Compound, Symmetry, System, Functional, Remark, Directional harmonic mean hole mass ⟨1/m_h*⟩⁻¹ [mₑ]
trigonal LaLuO3, "P3m1, No. 156", -, DFT-r2SCAN, -, 1.234
hexagonal BP, "P-6m2, No. 187", (0001) plane strained biaxially by -2%, rev-vdW-DF2, "doubtful: the k-points may have missed a band edge, or a crossing of bands", 0.203
hexagonal Mg2PBr, "P-6m2, No. 187", shear strain of +3% between the [1-100] and [11-20] directions, DFT-PBEsol, doubtful, 0.706
monoclinic BiSbSeTe2, "Cm, No. 8", (001) plane strained biaxially by +2%, PBE+D3(BJ), doubtful: the gap is so narrow that the bands may be inverted, 0.116
tetragonal K2PdF4, "P4/mmm, No. 123", -, DFT-PBEsol, doubtful, 1.468
InI, -, "sheet, +1% uniaxial strain in its plane, at right angles to a shortest lattice vector", DFT-PBE, doubtful, 0.279
trigonal ScIn2BN4, "P3m1, No. 156", -, DFT-PBEsol, -, 0.671
KLiTaNbO6, R3, -, DFT-PBEsol, doubtful, 1.993
cubic Ba2PbTiO6, "Fm-3m, No. 225", -, DFT-PBE, -, 1.180
Ba2LaAg5O6, C2/m, -, DFT-PBEsol, doubtful, 1.057
ScInN2, P4/mmm, -, DFT (LDA), doubtful, 0.516
orthorhombic B2NP, "Amm2, No. 38", pressure: 3 GPa, r²SCAN+D3(BJ), doubtful, 0.447